Calculated properties

r2SCAN+rVV10 gives a Cl atom (in Cl3Ti; bonded to Ti, and to 2 Zr of the surface) of the adsorbed product of the step TiCl3* → TiCl2* + Cl* (earlier: TiCl4 dissociates at its bond to Cl) on bare monoclinic ZrO2(-111) (coverage 0.75 per nm²) (remark: the product may have lower forms) a d_Cl-Ti of 2.97 Å, a length of the shortest bond from chlorine to surface zirconium of 2.71 Å, a d_max(Cl–Zr) to the surface of 3.01 Å and a height h above the top non-H atom of the adsorbate-free slab of 0.9 Å.
r2SCAN+rVV10 predicts that a Cl atom (in Cl3Ti; bonded to Ti, and to 2 Hf of the surface) of the adsorbed product of the step TiCl3* → TiCl2* + Cl* (earlier: TiCl4 dissociates at its bond to Cl) on bare monoclinic HfO2(-111) (coverage 0.76 per nm²) (remark: the product may have lower forms) has a d_Cl-Ti of 2.98 Å, a length of the shortest bond from chlorine to surface hafnium of 2.69 Å, a d_max(Cl–Hf) to the surface of 2.97 Å and a height h above the top non-H atom of the adsorbate-free slab of 0.9 Å.